DFT results

compound	case	theory	remark	formation energy relative to 0.75 perovskite KTaO3 + 0.25 perovskite NaTaO3 [meV per formula unit]
perovskite cell of 8 KTaO3 units with 2 of its potassium atoms replaced by sodium	one special quasirandom structure, stress-free	HSE06 on r²SCAN+rVV10 geometries	not checked against measurements	17.5